Calculations on an O atom (bonded to 3 Ga at 1.83 to 2.22 Å) in amorphous Ga2O3 (defect-free, quenched sample 4) with LAK on r²SCAN geometries (remark: such values missed their lab check; a learned potential made the glass) yield a quadrupole coupling C_Q of ¹⁷O of 5.32 MHz.
With r2SCAN, we obtain for CaBe2Ge2-type SrPt<sub>2</sub>As<sub>2</sub> (structure optimized with r2SCAN) a product ρλ of resistivity and mean free path (constant mean free path, along a) of 12.0 ×10⁻¹⁶ Ω m², a product ρλ of resistivity and mean free path (constant mean free path, along c) of 45.1 ×10⁻¹⁶ Ω m² and a product ρλ of resistivity and mean free path (constant mean free path, from the conductivity's mean over directions) of 15.9 ×10⁻¹⁶ Ω m².
Calculations on an isolated pair of neutral Cl and Ni atoms (lowest electronic state found, head-on collision, by centre-of-mass energy) with scalar-relativistic Hartree-Fock (remark: not checked against measurements) yield a distance of closest approach (at 1000 eV) of 0.4846 Å and a distance of closest approach (at 3000 eV) of 0.3247 Å.
Calculations on CFCOH* → CFCO* + H* on Ru(0001) with rev-vdW-DF2 (remark: this method missed its lab check) yield an activation barrier from the adsorbed reactant of 1.09 eV and an energy of the transition state relative to the gas-phase reactant of -3.35 eV.
Calculations on gaseous SnMe (name: methyltin) with binary-encounter-Bethe (BEB) theory on Hartree-Fock orbitals with an ωB97M-V threshold (remark: not checked against measurements) yield a peak total electron-impact ionization cross section of 8.31 Å² and an electron energy at the peak of the ionization cross section of 52 eV.
With CCSD(T)//ωB97X-D3(BJ), we obtain for gaseous Se(NCO)2 (name: bis(isocyanato)selenium) (remark: not checked against measurements; an electronic state is unsure) a vertical electron affinity of 0.14 eV.
Calculations on HfCl<sub>4</sub> on the chlorinated monoclinic HfO<sub>2</sub> (-111) surface (Cl: 2.3 terminal, 6.9 bridging per nm²) (intact molecule, surface coverage 0.76 nm^-2) with ωB97M-V//r²SCAN+rVV10 (remark: not checked against measurements) yield an adsorption energy (negative if bound) of -0.63 eV.
Calculations on atomic H adsorbed on Al-terminated θ-CuAl2(001) precovered with 4.8 N(CH3)2 per nm² (1.46 nm² surface supercell) with r²SCAN+rVV10//rev-vdW-DF2 (remark: the same calculation in rev-vdW-DF2 missed its lab check on clean surfaces; the surface itself rearranges; the search may have missed a lower arrangement of the layer) yield a formation energy (against H2(g)) of -0.04 eV and a change in adsorption energy from the clean surface (positive if weaker) of 0.04 eV.
With RPBE ΔSCF on r²SCAN+rVV10 geometries, we obtain for an O atom (in NO; bonded to N) of reacted FNO (split into F (on Cu) and NO (on Cu)) on Cu(111) (clean surface) (adsorbate coverage of 1.14 per nm²) (remark: not checked against measurements; other products may be lower) a core-level O 1s binding-energy shift (relative to O bonded to N in gaseous FNO, after adding the adsorbate-free surface's work function) of -8.27 eV.
With TASK, we obtain for FeB-type HfSi (remark: not checked against measurements) a Fermi surface area summed over both spins of 9.41 Å⁻², a mean Fermi velocity of 6.14 ×10⁵ m/s and a density of states at the Fermi level of 0.167 states/(eV atom).
Calculations on the reactant complex of the gas-phase ligand exchange Rh(CH2CHCH2)(CO)2 + AlH3 → RhH(CO)2 + AlH2(CH2CHCH2) (singlet) with PBE0-D3(BJ)//ωB97X-D3(BJ) (remark: not checked against measurements) yield an enthalpy at 298 K relative to the separated reactants of -68.0 kJ/mol.
With rev-vdW-DF2, we obtain for H adatom layer on the (211) face of iridium (1.09 nm² surface supercell) a mean formation energy per adsorbate (16.4 per nm², against H2(g)) of -0.51 eV, a mean formation energy per adsorbate (20.1 per nm², against H2(g)) of -0.48 eV, a mean formation energy per adsorbate (21.9 per nm², against H2(g)) of -0.47 eV and a mean formation energy per adsorbate (23.8 per nm², against H2(g)) of -0.44 eV.
Calculations on an O atom (in C12H27HfO3; bonded to C and Hf; accepting an H bond from O; O-C 1.41 Å, O-Hf 2.01 Å) of the adsorbed product of the step O-H* + Hf(OtBu)4 → O-Hf(OtBu)3* + tBuOH on hydroxyl-covered (0001) face of alpha-Al<sub>2</sub>O<sub>3</sub> bearing 15.3 bridged OH groups per square nanometre (adsorbate coverage of 0.73 per nm²) with HSE06 ΔSCF on r²SCAN+rVV10 geometries (remark: its lab check passed, but had no case like this; the product may have lower forms) yield a core-level O 1s binding energy (from the vacuum level of the adsorbate-free surface, calibrated to one measured line) of 534.30 eV and a core-level O 1s binding-energy shift (relative to the substrate's own line) of 0.15 eV.
With transition-state theory on r²SCAN+rVV10, we obtain for the reaction Si-Si + NH3 → Si-NH2 + H-Si of one molecule with one Si-Si bond in SiOₓ glass (x = 1.5, simulated as Si<sub>44</sub>O<sub>66</sub>) (for one 2.33 Å bond taken as typical, between an attacked Si with 3 O and 1 Si nearest neighbours and a leaving Si with 1 O and 3 Si at 104°, 108° and 114° to the bond) (remark: not checked against measurements; the glass is a bond-switching model; other bonds change too; the highest of 2 saddles; includes the molecule's move from another atom, where it may react more easily; no tunnelling or back reaction) a log10 of the prefactor in s⁻¹ (including the zero-point term, 25 °C) of 15.7, a log10 of the rate constant in s⁻¹ (once the molecule is beside the bond, 400 °C) of -6.0, a log10 of the prefactor in s⁻¹ (including the zero-point term, 400 °C) of 14.1, a log10 of the rate constant in s⁻¹ (once the molecule is beside the bond, 900 °C) of 2.1 and a log10 of the prefactor in s⁻¹ (including the zero-point term, 900 °C) of 13.7.
Calculations on rutile-phase TiO<sub>2</sub> with 1 substitutional Te on the Ti sublattice per 8-formula-unit supercell (stress-free, space group Cm) with DD-PBE0 on r²SCAN+rVV10 geometries (remark: not checked against measurements) yield a calculated band gap of 1.7 eV.
With PBE0-D3(BJ)//ωB97X-D3(BJ), we obtain for dissociative electron attachment to gas-phase Co(O<sub>2</sub>CH)<sub>2</sub> forming O<sub>2</sub>CH⁻ and Co(O<sub>2</sub>CH) (remark: not checked against measurements) a thermochemical threshold energy at 0 K of 1.40 eV.
Calculations on gaseous AlCl3(NCMe)⁺ (doublet, cation of: (acetonitrile)trichloroaluminium) with ωB97X-D3(BJ) yield a largest Cl-Al-N angle of 111 degrees.
Calculations on SiH3F adsorbed on Si/Ti-terminated Ti5Si3(0001) with r²SCAN+rVV10//rev-vdW-DF2 (remark: the same calculation in rev-vdW-DF2 missed its lab check; run without spin, with rev-vdW-DF2's change with spin added; the program warned about an electronic state) yield an adsorption energy (negative if bound) of -2.73 eV and a formation energy (against HF(g), SiH4(g) and H2(g)) of -3.88 eV.
With PBE0-D3(BJ)//ωB97X-D3(BJ), we obtain for the Nb(O)H2⁻ + H dissociation channel of electron attachment to an isolated Nb(O)H3 molecule (remark: not checked against measurements) a thermochemical threshold energy at 0 K of 1.29 eV.
Calculations on the band of the O-H stretch of OH bonded to Si (the lower in wavenumber of 2 such; one mode per cell) on a-Si<sub>2</sub>N<sub>2</sub>O with 1.7 NH<sub>2</sub>, 3.4 OH and 3.4 NH surface sites per nm² (1.2 nm² supercell) with PBEsol (remark: such values missed their lab check in r2SCAN+rVV10; one small patch, and a learned potential made the glass) yield a harmonic wavenumber of 3457 cm-1.
With r²SCAN+rVV10, we obtain for germanium-doped ZrO<sub>2</sub> in the polar Pca2_1 phase, Ge on 6.25% of cation sites (biaxially strained (+1%) (111) film, single Zr<sub>30</sub>Ge<sub>2</sub>O<sub>64</sub> SQS, coherent polarization reversal, O-crossing path through Pbcm (cation planes traversed)) (remark: this method missed its lab check; real films switch at far lower fields) an intrinsic coercive field from the path's steepest slope (forward) of 16.9 MV/cm and an intrinsic coercive field from the path's steepest slope (backward) of 17.6 MV/cm.
With r2SCAN, we obtain for wurtzite AlN alloyed with B at 25% of cation sites, where B-containing and B-free basal cation planes alternate (fully relaxed Al<sub>36</sub>B<sub>12</sub>N<sub>48</sub> supercell, single-domain) (remark: the same calculation in r2SCAN+rVV10 missed its lab check) a piezoelectric constant d33 of 4.4 pm/V, a piezoelectric constant d31 of -1.7 pm/V, a piezoelectric constant d15 of -1.2 pm/V and a piezoelectric constant d33,f of a clamped film (along c) of 3.45 pm/V.
Calculations on the aqueous conversion of [RuO3(OH)2]²⁻ (trigonal bipyramidal, triplet) to [RuO4]²⁻ (tetrahedral, triplet) (atom balance closed with H2O(liq)) with LC-ωPBE-D3(BJ)/SMD//B3LYP-D4 with no outer waters (remark: not checked against measurements) yield a standard Gibbs energy change at 25 °C of 16.9 kJ/mol.
With harmonic transition-state theory on RPBE//rev-vdW-DF2, we obtain for the surface reaction Sc(C<sub>2</sub>H<sub>4</sub>)Cl<sub>2</sub>_ads → ScCl<sub>2</sub>_ads + C<sub>2</sub>H<sub>4</sub>_ads at the Al/Sc-terminated (111) surface of Al<sub>3</sub>Sc a log10 of the forward rate constant in s⁻¹ (200 °C) of 11.4, a log10 of the forward rate constant in s⁻¹ (300 °C) of 12.0, a log10 of the forward rate constant in s⁻¹ (400 °C) of 12.3 and a log10 of the backward rate constant in s⁻¹ (300 °C, per site at unit coverages) of 11.4.